formula & space group & theory & remark & highest optical phonon frequency at Γ [cm⁻¹] \\
\hline
BeZn3Se4 & I-42m, #121 & r2SCAN meta-GGA & without LO-TO splitting & 467 \\